According to r2SCAN, La<sub>3</sub>Au<sub>4</sub>Si<sub>4</sub> (space group Immm) has a resistivity times mean free path along worst axis of 61.7 ×10⁻¹⁶ Ω m².

According to r2SCAN, tr6-calcium disilicide has a resistivity times mean free path along worst axis of 78.4 ×10⁻¹⁶ Ω m².

At the r2SCAN level, Ni2IrZn (space group Cmmm) shows a resistivity times mean free path along worst axis of 11.8 ×10⁻¹⁶ Ω m².

At the r2SCAN level, Mn<sub>2</sub>Pd<sub>9</sub>Sb (space group P4/mmm) shows a resistivity times mean free path along worst axis of 16.0 ×10⁻¹⁶ Ω m² and a spin polarisation of current of 22 %.

At the r2SCAN level, BaSr<sub>2</sub>Mg<sub>2</sub>Ga<sub>2</sub> (space group R-3m) shows a resistivity times mean free path along worst axis of 59.8 ×10⁻¹⁶ Ω m².

According to r2SCAN, Sc<sub>2</sub>CuAg (space group P4/mmm) has a resistivity times mean free path along worst axis of 10.3 ×10⁻¹⁶ Ω m².

At the r2SCAN level, La<sub>2</sub>Pd<sub>6</sub>As<sub>3</sub> (space group P-62m) shows a resistivity times mean free path along worst axis of 33.8 ×10⁻¹⁶ Ω m².

At the r2SCAN+rVV10 level, Ba<sub>4</sub>NbAs<sub>4</sub> (space group P4<sub>2</sub>/nmc) shows a resistivity times mean free path along worst axis of 109 ×10⁻¹⁶ Ω m² and a spin polarisation of current of 85 %.

At the r2SCAN+rVV10 level, La4PdSe2S (space group P2/m) shows a resistivity times mean free path along worst axis of 35.5 ×10⁻¹⁶ Ω m².

At the r2SCAN level, SrPd4Au8 (space group I4/mmm) shows a resistivity times mean free path along worst axis of 18.7 ×10⁻¹⁶ Ω m².

At the r2SCAN+rVV10 level, Ra<sub>5</sub>GeBr<sub>5</sub> (space group C2/m) shows a resistivity times mean free path along worst axis of 79.5 ×10⁻¹⁶ Ω m².

According to r2SCAN, CaLa<sub>2</sub>Pd<sub>9</sub> (space group R-3m) has a resistivity times mean free path along worst axis of 69.9 ×10⁻¹⁶ Ω m².

According to r2SCAN, SrMgAuGa<sub>2</sub> (space group Imm2) has a resistivity times mean free path along worst axis of 16.0 ×10⁻¹⁶ Ω m².

According to r2SCAN, BaIr<sub>2</sub>In<sub>3</sub> (space group Cmcm) has a resistivity times mean free path along worst axis of 27.7 ×10⁻¹⁶ Ω m².

At the r2SCAN level, Pa<sub>2</sub>OsSi<sub>2</sub> (space group Immm) shows a resistivity times mean free path along worst axis of 20.6 ×10⁻¹⁶ Ω m².

According to r2SCAN+rVV10, Sb<sub>3</sub>Te<sub>2</sub>Se<sub>2</sub> (space group C2/m) has a resistivity times mean free path along worst axis of 41.7 ×10⁻¹⁶ Ω m².